{"compound": "Ga4SnO8", "space_group": "C2/m", "method": "Boltzmann equation in the hybrid HSE06", "relative coherence contribution to the lattice thermal conductivity at room temperature (BTE, HSE06) [%]": 2.73, "HSE06 Boltzmann-transport lattice thermal conductivity anisotropy (highest/lowest direction) at room temperature": 2.36, "lattice contribution to the thermal conductivity at room temperature, minimized over direction (Boltzmann equation, HSE06 hybrid functional) [W m-1 K-1]": 8.26, "phonon ⟨Γ/ω⟩ at room temperature (HSE06, BTE) [%]": 1.42, "Tr(κph)/3 at room temperature at the HSE06 level [W m-1 K-1]": 13.2}